DFT results

Crystal & System & Method & Remark & Work function [eV] \\
\hline
ZrSnSe4 & sheet, on the lattice of ZrTiSe4 & PBE+SOC & - & 5.34 \\
HfWZr2Se8 & nanosheet & PBEsol & - & 5.11 \\
zirconium ditelluride & nanosheet, biaxially strained in plane by -1.5% & rSCAN & - & 4.95 \\
SnSeTe & nanosheet & PBE & doubtful & 5.04 \\
germanium & nanosheet & PBE+D3(BJ) & - & 4.69 \\
MoTaS2Se2 & nanosheet & PBE & - & 5.06 \\
NbTe2 & sheet & PBE & - & 4.93 \\
MoWTe4 & nanosheet & HSEsol & doubtful: this k-mesh is coarse for a metal & 4.68 \\
GeIn2Te4 & sheet & WC & - & 5.02 \\
VWS2Se2 & sheet, on the lattice of NbWS2Se2 & PBE+rVV10L & - & 5.61 \\
CrWSn2S8 & nanosheet & PBEsol & doubtful & 3.81 \\
NbInS3 & nanosheet & PBEsol+SOC & doubtful & 4.32 \\
molybdenum ditelluride & nanosheet, biaxially strained in plane by -0.8% & PBEsol & - & 4.48 \\
TaAlSe2Te2 & nanosheet, uniaxial ε = -1.5% along the shortest lattice translation & PBE & doubtful & 4.77 \\
PdPtAsI & sheet, +1% biaxial strain in its plane & PBEsol & doubtful & 4.88 \\
Ti2Te3S & nanosheet, biaxially strained in plane by +1.5% & WC & - & 5.15 \\
lanthanum tritelluride & nanosheet & PBEsol & - & 5.05 \\
MoWSe6 & nanosheet & PBEsol & - & 4.93 \\
ReSSe & sheet, on the lattice of WSSe & r2SCAN & doubtful & 3.94 \\
HfSnS2Te2 & sheet, +1.5% uniaxial strain in its plane, at right angles to a shortest lattice vector & RPBE & doubtful & 5.28 \\
ReSeTe & nanosheet & PBEsol & doubtful & 4.18 \\
SnGeS2TeSe & nanosheet, ΔL/L0 = +3% along the in-plane direction orthogonal to a shortest lattice vector, other dimensions clamped & PBE+rVV10L & - & 5.33 \\
TiGePTe2 & sheet, +2% biaxial strain in its plane & PBEsol & doubtful & 5.06 \\
Mo2W2STe7 & nanosheet, biaxially strained in plane by +1.5% & PBE+D3(BJ) & doubtful & 4.47 \\